| Compound | Symmetry | System | Theory | Remark | Result |
|---|---|---|---|---|---|
| an antiparallel bilayer of HfS2 in AbC CbA stacking | - | at -4% biaxial strain, sites lettered from the bottom, anions in capitals | rev-vdW-DF2 | not checked against measurements; sensitive to the choice of valence shells | energy relative to AbC AcB stacking 58.48 meV per unit cell; interlayer spacing between the facing atomic planes 3.441 Å |
| CO adsorbed on Ru(0001) precovered with 5.9 CO per nm² | - | 1.02 nm² cell | RPBE//rev-vdW-DF2 | the same calculation in rev-vdW-DF2 missed its lab check on clean surfaces | adsorption energy (negative if bound) -1.38 eV; change in adsorption energy from the clean surface (positive if weaker) 0.26 eV |
| titanium monosilicide | Pnma | Si-site vacancy (VSi) | PBEsol + dilute-defect thermodynamics | not checked against measurements | effective formation energy at low temperature (stoichiometric crystal) 2.35 eV |
| Si2H6(a) → SiH3SiH2(a) + H(a) on the Si-terminated (112) face of the tetragonal polymorph of MoSi2 | - | - | r²SCAN+rVV10//rev-vdW-DF2 | not checked against measurements | reaction energy (each species adsorbed separately) -1.33 eV |
| gas-phase dissociation TaEtCl⁻ → TaEt⁻ + Cl | - | - | ωB97M-V//ωB97X-D3(BJ) | not checked against measurements; a ground state's spin is unsure | dissociation energy at 0 K 5.49 eV |
| fluorinated monoclinic ZrO2(-111), with 18.0 F per nm² | - | surface F atom (bonded to Zr; level with the surface's top heavy atom; one of 3 alike) | r²SCAN+rVV10 | the surface is metastable, as it has a lower form | bond length F-Zr 1.89 Å |
| gas-phase reaction e + Co(CO)2(NO)(NH3) → NO⁺ + Co(CO)2(NH3) + 2e | - | - | ωB97M-V//ωB97X-D3(BJ) | not checked against measurements; far from the other functionals; spin-contaminated | thermochemical threshold energy at 0 K 11.12 eV |
| amorphous indium gallium zinc oxide with an atomic ratio of In:Ga:Zn = 1:1:2 | - | Ga atom (neighbours O at 1.83, 1.85, 1.85 and 1.90 Å; nearest metal Ga at 3.02 Å), sample 5, generated by quenching, no defect introduced | r²SCAN ΔSCF | not checked against measurements; a learned potential made the glass | core-level Ga 2p binding-energy shift (relative to its element's mean in the defect-free film) 0.20 eV |
| NH2/NH-terminated amorphous Si3N4 (4.3 NH2/nm², 4.3 NH/nm²) | - | reaction [C5H7O2]* + Mo(NtBu)2(NMe2)2 → NMe2* + [C5H7O2]Mo(NtBu)2(NMe2) (Mo(NtBu)2(NMe2)2 = bis(tert-butylimido)bis(dimethylamido)molybdenum) at a full inhibitor layer of acetylacetone (enol) (bound by Hacac + NH2* → C5H7O2* + NH3; 3.4 per nm²), less one molecule per cell,, 1.16 nm² supercell, gas pressure 10 Pa | transition-state theory on rev-vdW-DF2//r²SCAN+rVV10 | not checked against measurements; crowded by its periodic images; from a constrained structure, not a true saddle; its edge-sharing tetrahedra may be unusually reactive; one patch of a glass that a learned potential made; the final products' energy is unknown; the slab has a lower form; with estimated vibrations | log10 of the net rate per site in s⁻¹, ignoring competing reactions (150 °C) -50.5; log10 of the net rate per site in s⁻¹, ignoring competing reactions (250 °C) -41.9; log10 of the net rate per site in s⁻¹, ignoring competing reactions (350 °C) -36.0 |
| Ir | Fm-3m | free-standing 2.31 nm thick (100) film, 12 atomic layers, 300 K, current along [011], by projection on atomic spheres | r²SCAN | - | share of the ballistic conductance (layer 1 from the top) 9.9 %; share of the ballistic conductance (layer 2 from the top) 8.4 %; share of the ballistic conductance (layer 3 from the top) 7.5 %; share of the ballistic conductance (layer 4 from the top) 8.1 %; share of the ballistic conductance (layer 5 from the top) 7.8 %; share of the ballistic conductance (layer 6 from the top) 8.2 % |
| dissociative electron ionisation of an isolated InCl2(NH3) molecule into InCl2⁺, neutral NH3 and 2 outgoing electrons | - | - | CCSD(T)//ωB97X-D3(BJ) | not checked against measurements | thermochemical threshold energy at 0 K 9.01 eV |
| isolated neutral Ca–Cr diatomic system | - | lowest unrestricted SCF solution located | scalar-relativistic ωB97M-V | unlike r2SCAN's | net number of unpaired spins (1.1 Å apart) 2; net number of unpaired spins (1.2 Å apart) 2; net number of unpaired spins (1.3 Å apart) 2; net number of unpaired spins (1.4 Å apart) 2; net number of unpaired spins (1.5 Å apart) 2; net number of unpaired spins (1.6 Å apart) 2 |